Calculated properties

When tetragonal F4 O1 Pu4 S3 (I-42m) is calculated with BEEF-vdW (remark: doubtful: it includes the strain energy of another functional's geometry), the mixing energy relative to PuOF and PuSF in the P4/nmm structure is 63.74 meV per atom.